Computed values

## H-covered GaN(0001), neutral As atom on N's site, H on three top atoms in four, 1.05 nm² cell
r2SCAN+rVV10 results
⟨d(As–host)⟩ for As in atomic layer 2: 2.35 Å
mean bond length ⟨d(As–host)⟩ for As at a site in the 6th atomic layer: 2.25 Å